Compound & Symmetry & Functional & Magnetic moment per atom [μB per atom] \\
\hline
CoNiPd$_{14}$ & Amm2 & r²SCAN & 0.52 \\
C$_{8}$H$_{14}$CuO$_{12}$ & P2$_{1}$ & r2SCAN+rVV10 & 0.03 \\
Cr3Fe2N & P41212 & r²SCAN & 0.44 \\
Na$_{3}$UGe$_{2}$Te$_{6}$ & C2/m & r2SCAN+rVV10 & 0.00 \\